formula	space group	theory	electron effective mass along c [m₀]	m_e* along b [m₀]	electron effective mass along the a axis [m₀]
MoTl₂O₂F₄	No. 40	DFT (r2SCAN)	7.2	8.6	8.6